According to r2SCAN on r2SCAN+rVV10 geometries, a surface Ir atom (bonded to 9 Ir, and to O of the adsorbate; 0.1 Å above the adsorbate-free surface's top heavy atom; one of 2 alike) beside the adsorbed product of the step OMe* → H2C=O* + H* (earlier: OMe is adsorbed alone) on pristine iridium (111) substrate (coverage 0.98 per nm²) (remark: the product may have lower forms) has a ground-state q_Bader(Ir) of 0.15 e and a Bader charge of Ir with the core hole (hole charge included) of -0.02 e.